compound	space group	functional	remark	result
FrSbO3	R-3	HSE06	-	calculated minimum vertical gap between the valence and conduction bands 4.37 eV; calculated E_gap with SO coupling 4.14 eV; calculated direct gap E_g,dir with spin-orbit coupling included 4.27 eV
Ca2Cu3GaAl4	P-4m2, tetragonal	r2SCAN	metallic, and in good metals electrons carry most of the heat	B/G 2.53; longitudinal wave speed c_L 5.31 km s⁻¹; transverse acoustic velocity 2.70 km s⁻¹; average speed of sound 3.03 km s⁻¹; Debye temperature 343 K; κ_L,min 0.86 W/m·K
BaAg2InGa	Imm2, orthorhombic	r2SCAN	-	formation energy -0.36 eV per atom
Sr3Pd2Zn3	Cmcm	r2SCAN	-	interband contribution to ε_2 at 3 eV 6.2; interband contribution to ε_2 at 5 eV 3.3
Na2SeO4 (disodium selenate)	Fddd, orthorhombic	r2SCAN+SOC	-	valence-band spin-splitting energy 0.00 meV; spin-splitting parameter α of the valence band 0.00 eV Å; SOC-induced conduction-band spin splitting 0.00 meV; CB spin-splitting coefficient α 0.00 eV Å
CsOsO4	I4_1/a, tetragonal	HSE06	-	calculated minimum vertical gap between the valence and conduction bands 1.97 eV
YCu2Te3	C2/m, monoclinic	r2SCAN+rVV10	-	E_F-referenced center of mass of the occupied Te 5p partial DOS -2.50 eV
C17H16N2S3	P-1	HSE06	-	calculated minimum vertical gap between the valence and conduction bands 3.75 eV; calculated E_gap with SO coupling 3.75 eV